1. Si, V_{Si}-Ge_{Si}, charge +1, spin 1/2, about Cs symmetry, nucleus: Si with 3 Si at 2.34 Å, with the most spin: DFT-HSE06 (remark: sensitive to the k-mesh) Voronoi spin population of the atom 0.532 electrons, integrated s spin density inside the atomic PAW sphere 0.040 electrons, spin-up minus spin-down p occupation in the atom's PAW sphere 0.176 electrons, d-projected spin magnetization within the atom's PAW sphere -0.002 electrons